First-principles data

Q: What does HSE06 give for a Mo interstitial defect in GaN (charge +3, spin 3/2, about Cs symmetry, nucleus: Mo with 6 N at 2.04 to 2.45 Å and 5 Ga at 2.44 to 2.69 Å, part of the defect and with the most spin) (remark: not checked against measurements)?
A: The C_Q(⁹⁵Mo) is 0.89 MHz and the EFG asymmetry parameter η is 0.04.

Q: What does HSE06 give for substitutional Mo on the Ga site in β-Ga2O3 (#12) (charge +1, spin 1, on the Ga site with 6 O at a mean 2.00 Å, about C1 symmetry, nucleus: Mo with 6 O at 1.94 to 2.11 Å, part of the defect and with the most spin) (remark: not checked against measurements)?
A: The C_Q(⁹⁵Mo) is 6.96 MHz and the EFG asymmetry parameter η is 0.53.

Task: estimate the PBEsol on HSE06 geometries result for substitutional Mo on the Zn site in ZnO (charge +3, spin 1/2, about Cs symmetry, nucleus: Mo with 5 O at 1.79 to 2.16 Å, part of the defect and with the most spin) (remark: not checked against measurements).
Answer: C_Q(⁹⁵Mo) -4.93 MHz